cubic strontium fluoride, under biaxial strain of -1.2% in the (110) plane; PBEsol; total energy per atom referenced to zero strain: 2.256 meV/atom; avg. in-plane stress (+ = tension): -1.580 GPa
ω-titanium, under biaxial strain of -1.6% in the (112̄0) plane; EAM (force field); total energy per atom referenced to zero strain: 5.400 meV/atom; avg. in-plane stress (+ = tension): -3.175 GPa
α-cesium tin iodide, uniaxial [111] strain of +2.4%; MACE-MPA-0 (machine-learned potential); total energy per atom referenced to zero strain: 1.031 meV/atom; axial stress under uniaxial loading (tensile positive): 0.281 GPa
Ga1 In3 Se3 Te1 in P3m1, under biaxial strain of +1.2% in the (0001) plane; PET-OMat-S+D3(BJ) (machine-learned potential); total energy per atom referenced to zero strain: 2.027 meV/atom; avg. in-plane stress (+ = tension): 0.904 GPa